First-principles data

formula	case	functional	remark	segregation energy from the film's middle (negative if favorable) [eV per Ge]
unsupported 6-cation-layer (100) slab cleaved from ferroelectric o-ZrO<sub>2</sub> (Pca21)	polar axis c, 1×2 cell, bare, doped with 1 Ge for Zr per 51 Å² cell, dopants in the second cation layer	r2SCAN+rVV10	this method missed its lab check; includes the doped film's leaving its phase; includes the doped film's leaving its phase with the dopants in the middle	-0.015
free-standing (101) slab of tetragonal (P42/nmc) Hf<sub>0.5</sub>Zr<sub>0.5</sub>O<sub>2</sub> with 6 cation layers	indexed on a 3.6 × 3.6 × 5.2 Å cell, Hf and Zr in alternate planes, bare, doped with 1 Ge for Hf per 45 Å² cell, dopants in the outermost cation layer	r2SCAN on r2SCAN+rVV10 geometries	the same calculation in r2SCAN+rVV10 missed its lab check	0.041